When C replacing As in ordered AlSb0.75As0.25 (space group P-43m) is calculated with r2SCAN+rVV10 with HSE06 band edges, the acceptor ionization energy (0/-1) is 0.09 eV and the (0/-1) level's depth below the conduction band minimum is 1.33 eV. When a (100) slab of xenotime TmPO4 (outermost layer O, subsurface TmPO2, from the bulk band edges) is calculated with DFT (r2SCAN) (remark: 4f levels left out), the electron affinity χ is 1.1 eV. We ran r2SCAN with HSE06 band edges on the H interstitial in 15R-SiC (space group R3m) (under the most favorable growth conditions for the defect) and found that its formation energy (charge +1, Fermi level at VBM) is 1.32 eV, its formation energy (charge 0, Fermi level at VBM) is 3.73 eV and its formation energy (charge -1, Fermi level at VBM) is 4.98 eV. We ran hybrid DFT (HSE06) on Au hopping between interstitial positions in tetragonal SrTiO3 (space group I4/mcm) (charge state +1) and found that its ΔEm for 3D migration is 1.69 eV.